Calculations on Zr2NbCN2 [Immm] with WC yield a calculated energy gap of 0.0 eV.